Simulation summary

Crystal; Case; Theory; Result
hexagonal GaN; Os_Ga center, charge 0, spin 1/2, about Cs symmetry, nucleus: Ga with 4 N at 1.95 to 1.96 Å, 3.21 Å from the atom with the most spin; HSE06; "⁶⁹Ga quadrupole coupling constant 4.25 MHz; EFG asymmetry parameter η 0.60; site spin magnetisation (Voronoi-cell integration) 0.008 electrons; integrated s spin density inside the atomic PAW sphere 0.004 electrons; Np↑ − Np↓ in the atom's PAW sphere 0.004 electrons; d contribution to the site's PAW-sphere spin magnetisation 0.001 electrons"
beta-Ga2O3; nearest-neighbor Si_Ga–Mg_Ga pair, charge +1, spin 1/2, on the Ga site with 4 O at a mean 1.84 Å and the Ga site with 6 O at a mean 2.00 Å, about C1 symmetry, nucleus: Ga with 4 O at 1.82 to 1.86 Å, 3.27 Å from the atom with the most spin; r²SCAN on HSE06 geometries; "⁶⁹Ga quadrupole coupling constant -22.8 MHz; site spin magnetisation (Voronoi-cell integration) -0.002 electrons"